a parallel bilayer of Bi2SeTe2 with its upper layer shifted 1/6 of the cell's long diagonal from AbCaB BcAbC stacking, sites lettered from the bottom, anions in capitals, AbCaB CaBcA is at 1/3 by r²SCAN+rVV10 (remark: not checked against measurements) => energy relative to AbCaB CaBcA stacking 79.43 meV per unit cell, interlayer spacing between the facing atomic planes 3.677 Å